A Ga dopant on a Ti site (Ga_Ti) in rutile TiO2 (space group P4_2/mnm) (μ_tot(q = +1) = 2 μB, μ_tot(q = 0) = 1 μB) was studied in DD-r²SCAN (remark: depends on the cell's size; the host also self-traps holes; such values missed their lab check), where its vertical valence-band-to-defect transition energy, initial charge +1 equals 1.72 eV.

Within HISS, the Sc-Cu pair (Sc_Hf–Cu_i) in baddeleyite-type HfO2 (μ_tot(q = -1) = 1 μB, μ_tot(q = -2) = 0 μB) (remark: one charge is never the lowest (negative U); such values missed their lab check) is found to have a vertical photoionization energy for electron emission from charge state -2 of 1.99 eV.

A Cl dopant on a N site (Cl_N) in wurtzite AlN (space group P6_3mc) (spin magnetic moments of 1 and 0 μB in charge states +1 and 0, respectively, metastable in charge state 0) was studied in DD-r²SCAN (remark: such values missed their lab check), where its vertical photoionization energy for electron emission from charge state 0 equals 2.01 eV and its vertical optical emission energy, defect to valence band, charge 0 before capture equals 4.64 eV.

The C-H pair (C_O–H_i) in monoclinic Ga2O3 (3-fold Ga-coordinated O site, mean distance 1.91 Å, total magnetic moment 1 μB for q = +2 and 0 μB for q = +1, metastable configuration for q = +1) was studied in DFT (r2SCAN) (remark: it has rearranged away from the named sites; one charge is never the lowest (negative U); the host also self-traps holes; such energies were too low in their lab check), where its vertical valence-band-to-defect transition energy, initial charge +2 equals 2.92 eV.

The Zn-O pair (Zn_Si–O_i) in Si-I (μ_tot(q = -1) = 1 μB, μ_tot(q = -2) = 0 μB) was studied in hybrid DFT (HSE06) (remark: the pair isn't bound at some charges; such energies were too low in their lab check), where its vertical photoionization energy for electron emission from charge state -2 equals 0.51 eV and its vertical optical emission energy, defect to valence band, charge -2 before capture equals 0.63 eV.

Within HISS, Hg on Al's site in alpha-Al2O3 (space group R-3c) (net spin 0 μB at charge -1 and 1 μB at charge -2) (remark: such values missed their lab check) is found to have a vertical photoionization energy for electron emission from charge state -2 of 2.75 eV and a vertical optical emission energy, defect to valence band, charge -2 before capture of 6.70 eV.

Within DD-r²SCAN, a Te dopant on an O site (Te_O) in bixbyite In2O3 (space group Ia-3) (μ_tot(q = +1) = 1 μB, μ_tot(q = 0) = 0 μB) (remark: one charge is never the lowest (negative U); such values missed their lab check) is found to have a vertical photoionization energy for electron emission from charge state 0 of 2.09 eV.

Within HISS, the Ga-vacancy pair (Ga_Hf–V_O) in ordered Hf0.5Zr0.5O2 (space group Pc) (O site, 2 Hf + 1 Zr neighbours at a mean 2.11 Å, net moment 0 μB at charge -1 and 1 μB at charge -2) (remark: such values missed their lab check) is found to have a vertical photoionization energy for electron emission from charge state -2 of 1.63 eV.